Within r²SCAN+SOC, ReFe2Al (space group F-43m, cubic) is found to have a density of electronic states g(E) within roughly 0.2 eV on either side of the Fermi level of 0.919 states/eV per atom, a maximum local spin moment of 2.571 μ_B and a magnitude of the largest atomic orbital magnetic moment of 0.112 μ_B.
Within optPBE-vdW, Rh5Pt3 (space group I-4m2) (on the lattice of Co5Pt3) is found to have a density of electronic states g(E) within roughly 0.2 eV on either side of the Fermi level of 1.341 states/eV per atom.
Ba2Au3Se2Te2 (space group I4/mmm, tetragonal) was studied in r2SCAN, where its density of electronic states g(E) within roughly 0.2 eV on either side of the Fermi level equals 0.210 states/eV per atom.
Cr3Pt5 (space group P4/mmm, tetragonal) (in the V3Pt5 lattice) was studied in r2SCAN, where its density of electronic states g(E) within roughly 0.2 eV on either side of the Fermi level equals 0.992 states/eV per atom, its spin polarisation near the Fermi level equals 56.42 %, its isotropic shear modulus μ (Hill approximation) equals 95.90 GPa, its Young's modulus (Voigt–Reuss–Hill average) equals 252.2 GPa, its elastic modulus C11 equals 455.1 GPa and its elastic modulus C12 equals 89.83 GPa.
Within r2SCAN, RhNiAl2 (space group Fm-3m, cubic) is found to have a density of electronic states g(E) within roughly 0.2 eV on either side of the Fermi level of 0.591 states/eV per atom and a mean magnitude of the group velocity on the Fermi surface of 5.027 10⁵ m/s.
Zr6C2N (space group P-31m, trigonal) was studied in r2SCAN, where its density of electronic states g(E) within roughly 0.2 eV on either side of the Fermi level equals 0.860 states/eV per atom.
Within PBEsol, Ru7Co (space group Fm-3m, cubic) ((001) in-plane biaxial strain of +1.6%) is found to have a density of electronic states g(E) within roughly 0.2 eV on either side of the Fermi level of 1.086 states/eV per atom, a strain energy of 11.27 meV/atom and an average in-plane normal stress (+ tensile, − compressive) of 8.309 GPa.
HfCo4Zn2Ge (space group P4/mmm, tetragonal) (in the HfRu4Zn2Ge lattice) was studied in vdW-DF2, where its density of electronic states g(E) within roughly 0.2 eV on either side of the Fermi level equals 0.683 states/eV per atom, its spin polarisation near the Fermi level equals 24.68 % and its maximum local spin moment equals 0.347 μ_B.
Within r2SCAN, La2MoO2 (space group I4/mmm, tetragonal) (remark: doubtful: a missing or small moment may come from starting with too little spin, or none) is found to have a density of electronic states g(E) within roughly 0.2 eV on either side of the Fermi level of 1.076 states/eV per atom.
TaWIr6 (space group P-6m2, hexagonal) was studied in r2SCAN, where its density of electronic states g(E) within roughly 0.2 eV on either side of the Fermi level equals 0.453 states/eV per atom.
Within AM05+SOC, rock-salt ScSb is found to have a density of electronic states g(E) within roughly 0.2 eV on either side of the Fermi level of 0.189 states/eV per atom.
Within LDA, Cu6GaSb (space group Pmm2, orthorhombic) (under 5 GPa pressure) is found to have a density of electronic states g(E) within roughly 0.2 eV on either side of the Fermi level of 0.262 states/eV per atom.
Within HSE06, SrLi2Pd (space group Cmcm, orthorhombic) is found to have a density of electronic states g(E) within roughly 0.2 eV on either side of the Fermi level of 0.331 states/eV per atom, an isotropic shear modulus μ (Hill approximation) of 13.56 GPa, a Young's modulus (Voigt–Reuss–Hill average) of 34.65 GPa, a Hill-averaged Poisson ratio of 0.278, a polycrystalline longitudinal sound velocity of 3.503 km s⁻¹ and a polycrystalline shear wave velocity of 1.943 km s⁻¹.
Within PBEsol, β-ZrSi (space group Cmcm, orthorhombic) (uniaxial strain ∥ [001]: -3%, transverse dimensions constant) is found to have a density of electronic states g(E) within roughly 0.2 eV on either side of the Fermi level of 0.257 states/eV per atom, a mean magnitude of the group velocity on the Fermi surface of 5.281 10⁵ m/s, a strain energy of 13.74 meV/atom and a longitudinal stress in uniaxial tension (+) or compression (−) of -8.870 GPa.
Within SG4, D019 V3Sn ((0001) in-plane biaxial strain of -0.5%) is found to have a density of electronic states g(E) within roughly 0.2 eV on either side of the Fermi level of 1.359 states/eV per atom, a strain energy of 0.774 meV/atom and an average in-plane normal stress (+ tensile, − compressive) of -1.469 GPa.
Ba2LaCoO6 (space group Fm-3m, cubic) was studied in vdW-DF2, where its density of electronic states g(E) within roughly 0.2 eV on either side of the Fermi level equals 0.546 states/eV per atom, its spin polarisation near the Fermi level equals -99.71 % and its maximum local spin moment equals 1.293 μ_B.